Simulation summary

1. K2ThS3 (space group C2/m): r2SCAN+rVV10 average volume of potassium atoms by Bader partitioning 21.3 Å³, average volume of thorium atoms by Bader partitioning 21.3 Å³, average volume of sulfur atoms by Bader partitioning 35.9 Å³